First-principles data

Si(100)-p(2×2) (clean, buckled dimers), surface Si atom (bonded to 3 Si, and to C of the adsorbate; 0.3 Å below the adsorbate-free surface's top heavy atom; one of 4 alike) beside intact adsorbed thiophene, coverage 0.85 per nm² by HSE06 ΔSCF on r²SCAN+rVV10 geometries (remark: its lab check passed, but had no case like this) → Si 2p3/2 binding energy (referenced to the vacuum level of the adsorbate-free surface, calibrated to one measured line) 104.31 eV, Si 2p3/2 core-level shift with respect to the substrate line 0.02 eV